AlPO4 (I-4), -2.25% biaxial strain in the (001) plane, other dimensions held by DFT (LDA) → computed minimum direct band gap 6.058 eV